DFT results

[PBEsol] dinickel silicide (Pnma, orthorhombic), Ni randomly substituted for Si, concentration 36% on the silicon sublattice, 12.0 per 100 sites overall (remark: a cell changed shape, which a film might not allow): mass density = 8.31 g/cm³, ΔV/V_0 vs. the defect-free crystal with equal site count (uncertainty ≥ 0.5 percentage points) = -1.5 %
[r2SCAN+rVV10] Y-substituted polar orthorhombic HfO2 with Y on 6.25% of cation sites and 1.56% of the O sites vacant to compensate it, (001) film, in-plane biaxial strain -2%, a single quasi-random Hf30Y2O63 configuration: ρ = 10.413 g/cm³, effective phonon frequency of the polar modes = 323 1/cm
[r2SCAN+rVV10] wurtzite AlN with 8.33% In and 8.33% Lu on the cation sublattice, stress-free, Al40In4Lu4N48 SQS supercell, one configuration: ρ = 4.505 g/cm³, effective frequency of polar phonons polarized perpendicular to c = 628 1/cm, effective polar-mode frequency along the c-axis = 565 1/cm
[PBEsol] Ir (Fm-3m), randomly placed interstitial N atoms, 5.8 per 100 lattice sites: mass density = 21.8 g/cm³, ΔV/V_0 vs. the defect-free crystal with equal site count (uncertainty ≥ 0.5 percentage points) = 4.1 %
[r2SCAN+rVV10] tetragonal (P42/nmc) Hf0.5Zr0.5O2 with Y on 6.25% of the cation sites and compensating vacancies on 1.56% of the O sites, clamped to the polar phase's (111) plane at -2% biaxial strain, in its own lowest orientation, one quasi-random Hf15Zr15Y2O63 cell (remark: the tetragonal cell is distorted, and is tetragonal only on average): ρ = 8.111 g/cm³, effective phonon frequency of the polar modes = 242 1/cm
[r2SCAN+rVV10] wurtzite GaN with 33.3% Ca and 16.7% Ta on the cation sublattice, stress-free, Ga24Ca16Ta8N48 SQS supercell, one configuration: ρ = 5.560 g/cm³, effective frequency of polar phonons polarized perpendicular to c = 421 1/cm, effective polar-mode frequency along the c-axis = 389 1/cm
[r2SCAN+rVV10] wurtzite ZnO with 16.7% Li and 16.7% B on the cation sublattice, stress-free, Zn32Li8B8O48 SQS supercell, one configuration: ρ = 4.891 g/cm³, effective frequency of polar phonons polarized perpendicular to c = 408 1/cm, effective polar-mode frequency along the c-axis = 407 1/cm
[r2SCAN+rVV10] Ge-doped polar orthorhombic Hf0.5Zr0.5O2 (Pca2₁) with Ge on 6.25% of cation sites, (001) film, in-plane biaxial strain 0%, a single quasi-random Hf15Zr15Ge2O64 configuration: ρ = 8.093 g/cm³, effective phonon frequency of the polar modes = 297 1/cm